First-principles data

r²SCAN+U gives CoRuO4 [P2_1/c, no. 14] a dE_g/dP of -10.3 meV/GPa, a computed hydrostatic deformation potential of the gap (dE_g/dlnV) of 2.18 eV, a computed rate of change of the minimum vertical gap with the natural logarithm of volume of 1.41 eV, a d ln M/d ln V of 0.57 and a bulk modulus B of 211 GPa.

r²SCAN predicts that AgMnAsS3 [P4322] has an average volume per atom of 19.8 Å³ per atom.

r²SCAN predicts that Sr2PtZn3 [Fmmm] has a C44 of 16.7 GPa, a C55 of 18.8 GPa and a C66 of 17.1 GPa.

r²SCAN gives orthorhombic Pd2Sn a bulk modulus B of 143 GPa.

r²SCAN+rVV10 gives La3Sb2S [Immm, no. 71] an average volume per atom of 31.6 Å³ per atom.

r²SCAN+rVV10 shifted to the HSE06 gap gives K4NpS5 [I4/m, no. 87] a RI at 589 nm (polarization ⊥ c) of 2.59 and a refractive index along the c axis at 589 nm of 3.47.

r²SCAN gives Bi4TaO8Cl [P4/mmm, no. 123] a mean net atomic charge of Bi from Bader analysis of 1.95 e, a mean net atomic charge of Ta from Bader analysis of 3.05 e, a mean net atomic charge of O from Bader analysis of -1.26 e and a mean net atomic charge of Cl from Bader analysis of -0.78 e.

r²SCAN gives SrPdAuZn [R3m, no. 160] a resistivity–mean free path product along the worst axis of 44.8 ×10⁻¹⁶ Ω m².

r²SCAN shifted to the HSE06 gap gives Cs2LiFe(CN)6 [Fm-3m] a direct-transition absorption onset at α = 10 × 10⁴ cm⁻¹ of 3.23 eV, an α_dir(589 nm) of 0.00 per μm and a theoretical maximum power conversion efficiency of a 0.5 μm thick solar cell from direct absorption of 1.3 %.

r²SCAN predicts that NiAu2 [I4/mmm, no. 139] has an ε″ (interband, 3 eV) of 9.8 and an ε″ (interband, 5 eV) of 5.6.

r²SCAN gives CaMgZn [Cmcm, no. 63] a number of 3d electrons per zinc atom in filled states of 10 and a DOS-weighted average of E − EF over occupied Zn 3d states of -7.35 eV.

HSE06 gives Rb5LiO2Te [P4/mmm, no. 123] a computed Eg of 1.95 eV.